Computed values

r²SCAN+rVV10 gives NiAl(110) slab, initially bare, with O surface coverage of 26.0 atoms per square nanometre (0.92 nm² cell) (remark: a rebuilt layer, which a real surface needn't reach; from a provisional projection) an avg. ICOHP (Ni–Al back bonds, intact), after modification, surface Ni bound to 1 added O of -1.20 eV.